berlinite (AlO4P) in No. 152, at 10 GPa by r2SCAN → harmonic average of the effective mass of holes over crystal directions 3.711 m₀
AgLuO12V4 in No. 2 by PBEsol+U (remark: doubtful) → harmonic average of the effective mass of holes over crystal directions 6.155 m₀
VSeTe, sheet, +3% uniaxial strain along a shortest lattice vector, other dimensions held by PBEsol (remark: doubtful: the gap is so narrow that the bands may be inverted) → harmonic average of the effective mass of holes over crystal directions 0.907 m₀
CdH2O2, sheet by PBEsol+D3(BJ) (remark: doubtful) → harmonic average of the effective mass of holes over crystal directions 1.254 m₀
ordered Ge0.1Si0.9 in No. 8, +2% uniaxial strain along [010] by GFN1-xTB (tight binding) → harmonic average of the effective mass of holes over crystal directions 0.286 m₀, energy relative to the unstrained structure 3.231 meV atom⁻¹, σ_uniaxial (tensile > 0) 2.301 GPa
Pd3Nb2Se8 in Pbam by r2SCAN+rVV10 (remark: doubtful) → harmonic average of the effective mass of holes over crystal directions 0.731 m₀
As6SSe4Te4, freestanding sheet, on the lattice of Sb6SSe4Te4 by r2SCAN (remark: doubtful: a control may not isolate what it is meant to, or may not be quite as described) → harmonic average of the effective mass of holes over crystal directions 0.945 m₀
ordered In0.5Ga0.5AlO3 in No. 8, -2% uniaxial strain along [100] by PBE+D3 (remark: doubtful) → harmonic average of the effective mass of holes over crystal directions 0.905 m₀
AlAs4Ga6P3 in No. 160 by PBEsol → harmonic average of the effective mass of holes over crystal directions 0.165 m₀
SZn in No. 156, -3.6% uniaxial strain along [0001] by RPBE → harmonic average of the effective mass of holes over crystal directions 0.429 m₀; vs lab value: unstrained SZn (phase not stated): hole mass 0.58 m_e (300 K, zincblende and wurtzite not distinguished)
O4ScTa in No. 115 by PW91 → harmonic average of the effective mass of holes over crystal directions 1.218 m₀
WMoO6 in Pm, +3% biaxial strain in the (001) plane by rVV10 (remark: doubtful) → harmonic average of the effective mass of holes over crystal directions 1.986 m₀, energy relative to the unstrained structure 17.23 meV atom⁻¹
Al3O6Sc in No. 146 by LDA (remark: doubtful) → harmonic average of the effective mass of holes over crystal directions 1.028 m₀
Al3B5N8 in No. 44 by LDA → harmonic average of the effective mass of holes over crystal directions 1.186 m₀
ilmenite-type LiTaO3 in R-3 by revPBE → harmonic average of the effective mass of holes over crystal directions 1.937 m₀
CaGeH2O4 in No. 122 by mBJ (remark: doubtful) → harmonic average of the effective mass of holes over crystal directions 4.259 m₀